First-principles data

Hf5Zn [P4/mmm], (110) surface, 4.4 Å film by r2SCAN → γ_surf 1.70 J/m²
hexagonal SnZrScC [#186], (11-20)-oriented surface, 8.3 Å film by PET-OMAD-S (machine-learned potential) → γ_surf 1.81 J/m²
monoclinic Ti2Te3 [#12], (010)-oriented surface, 7.5 Å film by r2SCAN+SOC (remark: doubtful: it includes the strain energy of another functional's geometry) → γ_surf 0.70 J/m²
trigonal Be2MgP2 [#164], (11-20)-oriented surface, 5.4 Å film by PBEsol → γ_surf 1.09 J/m²
monoclinic CuNiPdLa2 [#11], (010)-oriented surface, 14.5 Å film by r2SCAN → γ_surf 1.13 J/m²
orthorhombic CuFrO [#63], (100)-oriented surface, 15.2 Å film by HSE06 → γ_surf 0.19 J/m²
tetragonal Ga4Co5Fe [#123], (110)-oriented surface, 4.0 Å film by r2SCAN (remark: doubtful) → γ_surf 1.73 J/m²
Ca2CdSb2 [Pnma], (010) surface, 6.9 Å film by HISS+SOC (remark: doubtful: it includes the strain energy of another functional's geometry) → γ_surf 0.85 J/m²
TlNiGaF6 [P312], (11-20) surface, 10.4 Å film by HSE06 → γ_surf 0.41 J/m²
monoclinic Cu2RuSc8 [#12], (110)-oriented surface, 13.4 Å film by HSE06 (remark: doubtful: it includes the strain energy of another functional's geometry) → γ_surf 1.58 J/m²
tetragonal Cu3Rh [#139], (100)-oriented surface, 3.7 Å film by PET-OMat-S (machine-learned potential) → γ_surf 1.72 J/m²
rhombohedral InZn2Ba4 [#166], (10-11)-oriented surface, 9.8 Å film by MS-PBEl (remark: doubtful: it includes the strain energy of another functional's geometry) → γ_surf 0.24 J/m²
monoclinic ZnCd2Te3 [#9], (010)-oriented surface, 20.2 Å film by WC (remark: doubtful: it includes the strain energy of another functional's geometry) → γ_surf 0.32 J/m²
tetragonal RuCrTa6 [#139], (100)-oriented surface, 6.7 Å film by MACE-MPA-0 (machine-learned potential) → γ_surf 2.44 J/m²
monoclinic Co4Rh2Ir [#12], (100)-oriented surface, 12.7 Å film by HSE12s (remark: doubtful: it includes the strain energy of another functional's geometry) → γ_surf 1.73 J/m²
tetragonal Ag2MgGeSe4 [#82], (100)-oriented surface, 14.8 Å film by PBEsol → γ_surf 0.47 J/m²
orthorhombic MnB4 [#58], (010)-oriented surface, 16.0 Å film by PET-OMat-S (machine-learned potential) → γ_surf 3.71 J/m²
cubic MnMoV2 [#216], (110)-oriented surface, 8.3 Å film by SevenNet-0 (machine-learned potential) → γ_surf 2.78 J/m²
tetragonal AgZr4 [#87], (110)-oriented surface, 10.0 Å film by LDA (remark: doubtful: it includes the strain energy of another functional's geometry) → γ_surf 2.46 J/m²
hexagonal BaKSb [#194], (11-20)-oriented surface, 11.9 Å film by WC (remark: doubtful: it includes the strain energy of another functional's geometry) → γ_surf 0.43 J/m²
orthorhombic HgNa [#63], (001)-oriented surface, 5.1 Å film by PBEsol → γ_surf 0.30 J/m²
TlSe-type InGaSe2 [I4/mcm], (100) surface, 12.2 Å film by HSE06 (remark: doubtful: it includes the strain energy of another functional's geometry) → γ_surf 0.12 J/m²
monoclinic AuPd5 [#12], (010)-oriented surface, 4.1 Å film by HSE06 (remark: doubtful: it includes the strain energy of another functional's geometry) → γ_surf 1.48 J/m²
hexagonal NaRb2P [#194], (10-10)-oriented surface, 18.2 Å film by r2SCAN → γ_surf 0.47 J/m²
MnP-type FeAs [#62], (001)-oriented surface, 11.8 Å film by HSEsol (remark: not the ground state; doubtful: it includes the strain energy of another functional's geometry) → γ_surf 0.77 J/m²
Mg2Ni3As [P63/mmc], (10-10) surface, 8.6 Å film by PBEsol → γ_surf 1.65 J/m²
trigonal Tl2PdF6 [#164], (10-10)-oriented surface, 10.2 Å film by HSE06 → γ_surf 0.11 J/m²
LiPdH [P4/mmm], (110) surface, 15.6 Å film by r2SCAN+SOC (remark: doubtful: it includes the strain energy of another functional's geometry) → γ_surf 0.99 J/m²
Sc2RuZn4 [P4/nmm], (100) surface, 13.4 Å film by PBEsol → γ_surf 1.66 J/m²
La2PTe [R3m], (11-20) surface, 17.0 Å film by r2SCAN → γ_surf 0.97 J/m²
CsPb2Cl5 [Immm], (100) surface, 6.5 Å film by r2SCAN → γ_surf 0.24 J/m²
InGa3N2Sb2 [R3m], (11-20) surface, 9.5 Å film by BEEF-vdW (remark: doubtful: it includes the strain energy of another functional's geometry) → γ_surf -0.09 J/m²